First-principles data

formula, system, theory, remark, binding energy offset of the yttrium 3d5/2 photoemission peak from the substrate's own peak [eV]
clean bixbyite Y₂O₃(111) surface, "surface Y atom (bonded to 5 O, and to 2 O of the adsorbate; 1.1 Å below the adsorbate-free surface's top heavy atom) beside reacted acetylacetone (enol) (split into C5H7O2 (on Y) and H (on O)), adsorbate coverage of 0.52 per nm²", PBEsol ΔSCF on r²SCAN+rVV10 geometries, "its lab check passed, but had no case like this; other products may be lower; less sure for a transition metal in a compound", 0.31